First-principles data

Formula	Symmetry	Theory	Result
AcCs2ScTe4	#10	r2SCAN+rVV10	electrons per atom (filled shells, Cs 5p) 6.0; band centre from the valence band top (filled shells, Cs 5p) -8.69 eV; electrons per atom (filled shells, Sc 3d) 1.6; band centre from the valence band top (filled shells, Sc 3d) -1.59 eV; electrons per atom (filled shells, Ac 6d) 1.9; electrons per atom (filled shells, Ac 5f) 0.4
PaS4Tl5	#12	r2SCAN+rVV10	electrons per atom (filled shells, S 3p) 4.5; band centre from the Fermi level (filled shells, S 3p) -3.87 eV